{"compound": "AuKS", "space_group": "#63", "method": "r²SCAN+rVV10", "net magnetization [μ_B/atom]": 0.0}
{"compound": "Ge4KNi4Y", "space_group": "#123", "method": "DFT (r2SCAN)", "net magnetization [μ_B/atom]": 0.0}
{"compound": "InLu2", "space_group": "#194", "method": "DFT (PBE)", "net magnetization [μ_B/atom]": 0.0}
{"compound": "Al4TbTh", "space_group": "#191", "method": "DFT (r2SCAN)", "remark": "4f moments left out", "net magnetization [μ_B/atom]": 0.0}